compound; system; theory; remark; result
W(110) with adsorbed N2O; -; rev-vdW-DF2; some starts fell apart, so it may be short-lived; "shortest interfacial N–W bond, adsorbate N to surface W 2.10 Å; N–N bond distance in the adsorbate 1.14 Å; d_N–O of the adsorbed species 1.19 Å"
NH3* on clean W2N(001) (tetragonal, β-Mo2N prototype); 0.68 intact molecules per nm²; RPBE; the surface is metastable, as it has a lower form; closest bonding distance of adsorbate N to surface W 2.29 Å
Hf(NMe2)4 adsorbed on bare monoclinic WO3(001); 0.92 intact molecules per nm²; r2SCAN+rVV10; the gap nearly closes, so it's sensitive to the cell and method; "closest bonding distance of adsorbate N to surface W 2.41 Å; closest bonding distance of adsorbate Hf to surface O 2.18 Å; largest Hf-N bond length change upon adsorption 0.241 Å; largest C-N bond length change upon adsorption 0.040 Å; largest C-H bond length change upon adsorption -0.012 Å"
NH3 on the clean WC(0001) surface, W-terminated; 1.14 intact molecules per nm²; RPBE; -; closest bonding distance of adsorbate N to surface W 2.33 Å